Calculations on the band of the Si-H stretch of SiH bonded to three Si (4 modes per cell) on OH/H-terminated Si(100)-(2×1) (one of each per dimer, all OH on the same side of the dimer row) (cell area 1.2 nm²) with GGA-PBEsol (remark: not checked against measurements; rough, from few k-points) yield a sum of the two in-plane components of the infrared intensity per cell of 77 km/mol. With r²SCAN+rVV10, we obtain for the band of the O-H stretch of weakly hydrogen-bonded OH bonded to Si (one mode per cell) at the reacting site before the step O-H* + Ru(EtCp)(dmpd) → O-Ru(EtCp)* + Hdmpd (dmpd = 2,4-dimethylpentadienyl) on hydroxylated α-cristobalite SiO2(101) (single silanols, 4.9 OH/nm²) (cell area 1.6 nm²) (remark: not checked against measurements) an out-of-plane IR intensity per cell of 18 km/mol. With rev-vdW-DF2, we obtain for the band of the symmetric Hf-N stretch of N bonded to two C and Hf (mixed with the rock of CH3 bonded to N; one mode per cell) at the reacting site after the step Ge-H* + Hf(NMe2)4 → Ge-Hf(NMe2)3* + HNMe2 on H-passivated Ge(100)-2×1 surface made up of H–Ge–Ge–H dimers (cell area 1.3 nm²) (remark: not checked against measurements; the product may have lower forms) an out-of-plane IR intensity per cell of 1.6 km/mol. With GGA-PBEsol, we obtain for the band of the bend of OH bonded to two Al (the highest in wavenumber of 3 such; 4 modes per cell) at the reacting site after the step O-H* + MoF6 → O-MoF5* + HF on α-Al2O3(0001) (hydroxylated, bridging OH: 15.3 nm⁻²) (cell area 1.4 nm²) (remark: not checked against measurements; the product may have lower forms) an out-of-plane IR intensity per cell of 34 km/mol. Calculations on the band of the antisymmetric deformation of CH3 bonded to N (8 modes per cell) at the reacting site after the step N-H* + HfCp(NMe2)3 → N-Hf(C5H5)(NMe2)2* + HNMe2 on β-Si3N4(0001) functionalized with NH2 at 6.0/nm² and NH at 6.0/nm² (cell area 1.5 nm²) with GGA-PBEsol (remark: not checked against measurements; the product may have lower forms; rough, from few k-points) yield a sum of the two in-plane components of the infrared intensity per cell of 87 km/mol. Calculations on the band of the antisymmetric deformation of CH3 bonded to Si (6 modes per cell) at the reacting site after the step O-H* + SiMe3(NMe2) → O-SiMe3* + HNMe2 on hydroxylated (-111) face of monoclinic-phase HfO2 with singly coordinated OH at 2.3 nm⁻² and bridging OH at 2.3 nm⁻² (cell area 1.3 nm²) with GGA-PBEsol (remark: not checked against measurements; the product may have lower forms) yield an out-of-plane IR intensity per cell of 11 km/mol.